formula; symmetry; system; theory; remark; result; lab value
cesium dichloroiodide; R-3m; -; LDA; -; static dielectric constant ε_0 7.7; -
β-antimony(III) oxide; -; (001) in-plane biaxial strain of +1.5%; GGA-PBEsol; -; "first-shell Sb bond distance (max.) 2.065 angstrom; out-of-plane strain normal to (001) -0.198 %"; -
Zr₂MoN₃; P-3m1; -; SevenNet-l3i5 (machine-learned potential); -; "modulus of rigidity (Hill average) 69.27 GPa; Hill Young's modulus E_H 191.9 GPa; c11 384.7 GPa; c12 234.5 GPa; c13 242.3 GPa; c33 315.6 GPa"; -
Sn₂TiS₆; P-3m1; (0001) in-plane biaxial strain of +1.2%; PBE+D3(BJ); -; out-of-plane strain normal to (0001) -0.880 %; -
InAgI₂; I4/mcm; (110) in-plane biaxial strain of +1%; GGA-PBEsol; -; "strain energy per atom 0.762 meV/atom; mean in-plane stress σ_∥ (positive = tensile) 0.391 GPa"; -
W2SSe3; P-3m1; -; PBE+D3(BJ); -; volume per atom 19.2 Å³ per atom; -
InLiCl₄; R-3m; -; PBE+D3(BJ); -; hole effective mass (harmonic mean over directions) 1.113 m0; -
ordered InSe₀.₅S₀.₅; P-3m1; (0001) in-plane biaxial strain of -1.5%; PBE+D3(BJ); -; out-of-plane strain normal to (0001) 1.003 %; -
Pt₁₈Co₃Ti₆Zr; P-3m1; -; GGA-PBE; -; volume per atom 15.1 Å³ per atom; -
zirconium diselenide; P-3m1; -; PBE+D3(BJ); doubtful: the gap is so narrow that the bands may be crossed or inverted; theoretical E_gap 0.02 eV; band gap = 1.2 eV
β-divanadium nitride; -; +1% uniaxial deformation along [11-20], cell otherwise fixed; revPBE; -; density of states within about 0.2 eV of the Fermi energy 0.555 states/eV per atom; -
PbAl2HfO6; Imm2; -; mBJ; -; electron effective mass 1.36 m0; -
ordered Sc₀.₇₅Al₀.₂₅N; Pm; -; optB86b-vdW; -; hole effective mass (harmonic mean over directions) 0.415 m0; -
CuCo₅; P-62m; uniaxial [1-100] strain of +2.4%; vdW-DF2; -; magnetic moment 1.33 μB/atom; -
TiLuSeO₆; P312; -; r²SCAN; doubtful: the average over energy may be far from the value at the Fermi level itself, and can even change the other way; density of states within about 0.2 eV of the Fermi energy 0.494 states/eV per atom; -
TiNi2In; Fm-3m; -0.75% biaxial strain in the (001) plane; LAK; -; "density of states within about 0.2 eV of the Fermi energy 0.808 states/eV per atom; Fermi-surface average of v_F 2.971 10⁵ m/s"; -
In₃ScBi₂Sb₂Te₁₂; -; two-dimensional crystal, biaxially strained in plane by +1.5%; GGA-PBE; -; "average nearest-neighbor distance 2.973 angstrom; thickness between the outermost atoms 7.180 angstrom; d_min(In–first shell) 2.914 angstrom; first-shell In bond distance (max.) 3.342 angstrom"; -
ordered Zr₀.₅Hf₀.₅O₂; Cmmm; -; PET-OMAD-S (machine-learned potential); -; volume per atom 12.5 Å³ per atom; -
MoP; P-6m2; -; optB88-vdW; -; "density of states within about 0.2 eV of the Fermi energy 0.415 states/eV per atom; Fermi-surface average of v_F 5.876 10⁵ m/s"; -
FeMnBr₄; -; two-dimensional crystal; HSE; -; maximum spin magnetic moment on a single atom 4.516 μ_B; -
ordered ZnS₀.₅Se₀.₅; P-4m2; (001) in-plane biaxial strain of +2%; GGA-PBE; -; volume per atom 22.2 Å³ per atom; -
ordered TaS₀.₂₅Se₁.₇₅; P3m1; -; LDA; -; volume per atom 20.2 Å³ per atom; -
Ge3SiO8; Imm2; -; SevenNet-0 (machine-learned potential); -; volume per atom 9.3 Å³ per atom; -
PbCdS₂; Pmmn; -; vdW-DF-cx; doubtful: it includes the strain energy of another functional's geometry; ΔE_f -0.62 eV/atom; -